* CaMgZn2Al2 (space group P-3m1), Ga replacing Zn, 1 in every 12 substituted: PET-OMAD-S (machine-learned potential) ΔE_sub -0.20 eV